Calculated properties

The (10-1) surface of PbLa3Sb4Se4S8 in P1 was studied in r²SCAN+rVV10, where its γ_surf equals 0.38 J m-2.
ScGe2VSe6(111) surface in Fdd2 was studied in r²SCAN, where its H2O adsorption energy ΔE_ads in the molecular state from r2SCAN equals -1.05 eV.
Within r²SCAN, TaCuAg2Te4 in P-42m is found to have a mass density of 6.51 g/cm3, an energy above the convex hull of competing phases of -6 meV per atom and a cohesive energy per atom of 3.62 eV per atom.
Within r²SCAN, Rb4Ba4TiNb2WO17 in P1 is found to have an atomic volume of 18.5 Å³ per atom.
Within r²SCAN, InCuNd2S5(001) surface in Pnma is found to have a γ_surf of 0.80 J m-2.
The (0001) surface of Sc2MgHfGa2B7 in R-3m was studied in r²SCAN, where its E_vac − EF equals 4.56 eV.
ordered Ge0.75Si0.25O2 in P-421m was studied in HSE, where its calculated smallest valence-to-conduction band separation at the same k-point equals 4.41 eV.
In3Te4 in R-3m was studied in r²SCAN+rVV10, where its energy cost of the most favourable interchange of two atoms of different species equals 1.77 eV.
ZnIrOsV in F-43m (temperature: 1600) was studied in PET-MAD, by classical dynamics at 300 K, where its linear thermal expansivity at 300 K by molecular dynamics using a universal machine-learned force field equals 8.7 ppm/°C.
Ga2Os3Ge3 in P-4n2 was studied in r²SCAN, where its mass density equals 12.82 g/cm3, its energy above the convex hull of competing phases equals 38 meV per atom and its cohesive energy per atom equals 5.30 eV per atom.
Within r²SCAN, Hf3Si2N6 in R-3m is found to have a formation energy per atom of -1.47 eV per atom.
HfLi2N2 in P63/mmc was studied in r²SCAN, where its formation energy per atom equals -1.17 eV per atom.